Simulation summary

methyl-terminated amorphous SiO₂ with residual OH (2.8 Si-CH₃ and 1.4 OH per nm²), a model of SiOCH, reaction O-H* + Ru(PhEt)(Et-chd) → O-Ru(PhEt)(Et-chd·H)* (Ru(PhEt)(Et-chd) = (1-ethyl-1,4-cyclohexadiene)(ethylbenzene)ruthenium) at a full inhibitor layer of butylphosphonic acid (bound by BuPO3H2 + OH* → PC4H10O3* + H2O; 0.7 per nm²), 1.45 nm² supercell by r2SCAN+rVV10 (remark: not checked against measurements; one patch of a glass that a learned potential made; the slab may have a lower form) -> ΔE_TS (vs. separated reactants) 0.96 eV, reaction barrier from the adsorbed state 1.84 eV, ΔE_TS = E_TS(with inhibitor) − E_TS(without inhibitor), best site on each surface 0.47 eV, energy of the adsorbed products relative to the separated reactants 0.00 eV
amorphous HfO₂ film surface with an areal OH density of 6.7/nm², reaction [C6H6N]* + HfCp2Cl2 → Cl* + [C6H6N]Hf(C5H5)2Cl (HfCp2Cl2 = dichlorobis(cyclopentadienyl)hafnium) at a full inhibitor layer of aniline (bound by aniline + OH* → C6H6N* + H2O; 4.2 per nm²), 1.19 nm² supercell by r2SCAN+rVV10 (remark: not checked against measurements; one patch of a glass that a learned potential made) -> ΔE_TS (vs. separated reactants) 1.52 eV, reaction barrier from the adsorbed state 2.25 eV, energy of the adsorbed products relative to the separated reactants -0.45 eV, ΔE_rxn (separated reactants → separated products) 0.63 eV
amorphous TiO₂ film surface with an areal OH density of 4.1/nm², reaction [C2H3O2]* + Hf(NMe2)4 → NMe2* + [C2H3O2]Hf(NMe2)3* (Hf(NMe2)4 = tetrakis(dimethylamido)hafnium) at a full inhibitor layer of acetic acid (bound by AcOH + OH* → C2H3O2* + H2O; 4.1 per nm²), 1.46 nm² supercell by HSE06-D3(BJ)//r2SCAN+rVV10 (remark: not checked against measurements; a higher saddle may lie on the way; an unconfirmed saddle; one patch of a glass that a learned potential made) -> ΔE_TS (vs. separated reactants) -0.31 eV, reaction barrier from the adsorbed state 0.69 eV
hydroxylated monoclinic ZrO2(-111), with 4.5 bridging OH per nm², reaction O-[C3H9Si]* + HfCl4 → O-HfCl3* + [C3H9Si]Cl at a full inhibitor layer of (dimethylamino)trimethylsilane (bound by SiMe3(NMe2) + H* → SiC3H9* + C2H7N; 3.0 per nm²), less one molecule per cell,, 1.33 nm² cell by optB88-vdW//r2SCAN+rVV10 (remark: not checked against measurements) -> ΔE_TS (vs. separated reactants) -0.76 eV, reaction barrier from the adsorbed state 1.20 eV, energy of the adsorbed products relative to the separated reactants -2.31 eV, ΔE_rxn (separated reactants → separated products) -1.33 eV
bare (111) face of copper, reaction RuCp2 → C10H9Ru* + H* (by C-H scission; RuCp2 = bis(cyclopentadienyl)ruthenium) at a full inhibitor layer of pyridine (bound by pyridine → C5H4N* + ½ H2; 4.7 per nm²), 1.48 nm² supercell by rev-vdW-DF2//r2SCAN+rVV10 (remark: not checked against measurements; from a constrained structure, not a true saddle; the inhibitors move aside, over an unknown barrier) -> ΔE_TS (vs. separated reactants) 4.21 eV, reaction barrier from the adsorbed state 4.73 eV, ΔE_TS = E_TS(with inhibitor) − E_TS(without inhibitor), best site on each surface 3.75 eV
bare (0001) face of ruthenium, reaction [C5H6O2]H* + TiCl4 → [C5H6O2]TiCl3* + HCl at a full inhibitor layer of acetylacetone (enol) (bound by Hacac → C5H7O2* + ½ H2; 2.5 per nm²), 1.57 nm² supercell by rev-vdW-DF2//r2SCAN+rVV10 (remark: not checked against measurements; the top may be a constrained point on the way into the layer) -> ΔE_TS (vs. separated reactants) -0.35 eV
a-Si₃N₄ slab terminated by NH₂ (4.3 nm⁻²) and NH (4.3 nm⁻²), reaction N-H* + Mo(MeCp)(CO)2(NO) → N-Mo(CO)2(NO)* + MeCpH (Mo(MeCp)(CO)2(NO) = dicarbonyl(methylcyclopentadienyl)(nitrosyl)molybdenum) at a full inhibitor layer of acetic acid (bound by AcOH + NH2* → C2H3O2* + NH3; 4.3 per nm²), 1.16 nm² supercell by r2SCAN+rVV10 (remark: not checked against measurements; its edge-sharing tetrahedra may be unusually reactive; one patch of a glass that a learned potential made; the slab has a lower form) -> ΔE_TS (vs. separated reactants) 1.81 eV, reaction barrier from the adsorbed state 2.69 eV, ΔE_TS = E_TS(with inhibitor) − E_TS(without inhibitor), best site on each surface 1.18 eV, energy of the adsorbed products relative to the separated reactants 0.37 eV, ΔE_rxn (separated reactants → separated products) 1.32 eV
a-Ta₂O₅, reaction Ta-O + HF → Ta-F + H-O of one molecule with one Ta-O bond, average of 2 typical bonds by r2SCAN+rVV10 (remark: barely checked against measurements; a learned potential made the glass; probably about 0.2 eV too low, to judge by coupled cluster on molecules; the search is unsure in glasses with a metal; many such bonds gave no path; the molecule may have easier ways to react; at some sites the attacked bond doesn't fully break; at some sites a higher saddle may lie on the way) -> transition-state energy relative to the gas-phase molecule and pristine glass 1.30 eV
OH-terminated disordered RuO₂ layer on Ru(0001) at 3.8 OH/nm², modelling native ruthenium oxide, reaction O-[C4H12NSi]* + MoCl5 → O-MoCl4* + [C4H12NSi]Cl at a full inhibitor layer of bis(dimethylamino)dimethylsilane (bound by SiMe2(NMe2)2 + H* → SiC4H12N* + C2H7N; 1.9 per nm²), 1.57 nm² supercell by optB88-vdW//r2SCAN+rVV10 (remark: not checked against measurements; a structure isn't fully relaxed; from a constrained structure, not a true saddle; its electronic state is in doubt; one patch of a glass that a learned potential made; the true top may be higher) -> ΔE_TS (vs. separated reactants) 1.64 eV
amorphous Al₂O₃ film surface with an areal OH density of 7.2/nm², reaction O-H* + MoCl5 → O-MoCl4* + HCl at a full inhibitor layer of isopropanol (bound by iPrOH + OH* → C3H7O* + H2O; 3.6 per nm²), less one molecule per cell,, 1.11 nm² supercell by r2SCAN+rVV10 (remark: not checked against measurements; one patch of a glass that a learned potential made; the slab has a lower form) -> ΔE_TS (vs. separated reactants) -0.27 eV, reaction barrier from the adsorbed state 0.73 eV, ΔE_TS = E_TS(with inhibitor) − E_TS(without inhibitor), best site on each surface 1.04 eV, energy of the adsorbed products relative to the separated reactants -0.99 eV, ΔE_rxn (separated reactants → separated products) -0.80 eV
TiN(111) covered by a complete O layer continuing the N sublattice, with H on one third of the O atoms, reaction O-H* + MoO2Cl2 → O-MoOCl2(OH)*, 0.93 nm² supercell by rev-vdW-DF2//r2SCAN+rVV10 (remark: r2SCAN+rVV10 missed its lab check on barriers) -> ΔE_TS (vs. separated reactants) -0.91 eV
amorphous InGaZnO4 with 6.9 OH per nm², reaction [C6H6N]* + Hf(NMe2)4 → NMe2* + [C6H6N]Hf(NMe2)3 (Hf(NMe2)4 = tetrakis(dimethylamido)hafnium) at a full inhibitor layer of aniline (bound by aniline + OH* → C6H6N* + H2O; 4.3 per nm²), less one molecule per cell,, 1.16 nm² cell by r2SCAN+rVV10 (remark: not checked against measurements; may be too low, as electrons probably enter the slab's coarsely sampled conduction band; one patch of a glass that a learned potential made; the slab has a lower form) -> ΔE_TS (vs. separated reactants) 1.63 eV, reaction barrier from the adsorbed state 2.54 eV, energy of the adsorbed products relative to the separated reactants 0.10 eV, ΔE_rxn (separated reactants → separated products) 0.52 eV